Calculated properties

crystal; space group; method; cell parameter a [angstrom]; cell length b [angstrom]; c [angstrom]; ρ [g/cm^3]; average nearest-neighbor distance [angstrom]; conventional-cell β [deg]
In2Ga2AsP2Sb; P2; r²SCAN; 5.877; 5.932; 5.890; 5.077; 2.492; 90.26